{"compound": "Ga2Te5", "space_group": "I4/m", "system": "+2.25% uniaxial strain along [100], other dimensions held", "method": "DFT (r2SCAN)", "E(ε) − E(0) [meV per atom]": 1.970, "tension-positive uniaxial stress [GPa]": 0.843}
{"compound": "Ag-Co-Al compound AgCo2Al3", "space_group": "P4/mmm", "method": "LAK", "E_form [eV per atom]": -0.23}
{"compound": "Ti-Ag-Cu compound TiAgCu", "space_group": "I4mm", "method": "BEEF-vdW", "net magnetic moment μ [μ_B/atom]": 0.18}
{"compound": "CGe3Si", "space_group": "Imm2", "method": "hybrid DFT (HSE06)", "E_form [eV per atom]": 0.47}
{"compound": "silver tin antimonide AgSnSb", "space_group": "F-43m", "system": "uniaxial strain ∥ [001]: +2.25%", "method": "PBEsol+D3(BJ)", "volume [A^3/atom]": 24.6}
{"compound": "calcium mercury zinc sulfide Ca2HgZnS4", "space_group": "R3m", "method": "r2SCAN+D4", "remark": "without LO-TO splitting", "highest optical phonon frequency at Γ [cm^-1]": 352}
{"compound": "beryllium mercury sulfide BeHg3S4", "space_group": "I-42m", "method": "rVV10", "volume [A^3/atom]": 23.2}
{"compound": "lutetium gallium oxide LuGaO3", "space_group": "R32", "system": "lattice fixed to that of ScGaO3", "method": "DFT (r2SCAN)", "calculated Eg^dir [eV]": 4.324}
{"compound": "Al2PSb", "space_group": "R3m", "method": "r2SCAN+SOC", "volume [A^3/atom]": 24.8}
{"compound": "ScZr2AgCu2Al3", "space_group": "Amm2", "method": "PET-OMAD-S (machine-learned potential)", "lowest optical phonon frequency at Γ (imaginary shown as negative) [cm^-1]": 118.0}
{"compound": "indium gallium aluminum nitride InGa3Al2N6", "space_group": "P3m1", "method": "DFT (PBEsol)", "hole eff. mass (directional harmonic avg.) [mₑ]": 0.632, "shear modulus (VRH average) [GPa]": 95.04, "VRH Young's modulus [GPa]": 242.4, "C11 [GPa]": 316.6, "C12 [GPa]": 120.1}
{"compound": "ruthenium platinum phosphide RuPtP", "space_group": "F-43m", "method": "BLYP", "volume [A^3/atom]": 15.7}
{"compound": "rhodium copper silicide Rh2CuSi", "space_group": "P4/mmm", "method": "DFT (r2SCAN)", "basal-plane resistivity due to electron-phonon scattering at room temperature [micro-ohm cm]": 7.014, "phonon-limited electrical resistivity ρc at room temperature [micro-ohm cm]": 9.784, "EPC constant λ": 0.177, "mean free path of electrons at room temperature [nm]": 18.58}
{"compound": "KYSe2", "space_group": "R3m", "method": "r2SCANh", "calculated Eg^dir [eV]": 3.847}
{"compound": "cadmium magnesium zinc oxide Cd2MgZn3O6", "space_group": "P1", "method": "HSEsol", "calculated Eg^dir [eV]": 1.954}
{"compound": "MgZnSi2SbP3", "space_group": "P1", "method": "DFT (PBEsol)", "B0 [GPa]": 72}